r2SCAN+rVV10 predicts that the etch step (*Ge)(*GeH)2GeH + Br2(g) → (*GeH)2GeHBr + *GeBr (Br2 breaking the Ge-Ge back bond) on Ge(110), with one H on each top Ge atom (1.36 nm² cell) has a zero-point energy correction to the reaction energy relative to the separated reactants of 0.03 eV.
DFT-r2SCAN predicts that the recoil ejection of HfCl from the surface of reconstructed bare monoclinic HfO$_2$(001) with O then replaced by 2 Cl at 0.9 per nm² (outward momentum normal to the surface imparted to the entire HfCl moiety, attached via 4 Hf–O bonds with its Hf lying 1.77 Å beneath the topmost atom, 1.06 nm² simulation cell, 0 K) (remark: not checked against measurements) has an unrelaxed binding energy of HfCl (cost of removal as a neutral unit, all atoms fixed) of 18.76 eV.
harmonic transition-state theory on optB88-vdW//rev-vdW-DF2 predicts that Zn(C$_2$H$_5$)F(ads) → Zn(C$_2$H$_5$)(ads) + F(ads) on the Pt(111) surface (remark: the same calculation in rev-vdW-DF2 missed its lab check on barriers) has a log10 of the rate constant of the forward reaction in s⁻¹ at 200 °C of 8.7, a log10 of the rate constant of the forward reaction in s⁻¹ at 300 °C of 9.4, a log10 of the rate constant of the forward reaction in s⁻¹ at 400 °C of 9.9, a log10 of the reverse rate constant in s⁻¹ at 300 °C, per site at unit coverages of 12.3 and a common logarithm of the reaction probability per molecule striking the surface from the gas at 300 °C of 0.0.
PBEsol on HSE06 geometries gives a $\mathrm{Ca_{Al}}$-$\mathrm{Mg_{Al}}$ pair in corundum (Al$_2$O$_3$) (charge -1, spin 1/2, about C1 symmetry, nucleus: O with 3 Al at 1.85 to 1.97 Å and 1 Mg at 2.21 Å, 2.16 Å from the atom with the most spin) an isotropic part of the ¹⁷O hyperfine tensor of -41.1 MHz, an anisotropic ¹⁷O hyperfine coupling constant b (A∥ = a + 2b) of -61.1 MHz, a ¹⁷O C$_Q$ of -5.45 MHz and a ∫(ρ↑ − ρ↓) dV over the atom's Voronoi cell of 0.381 electrons.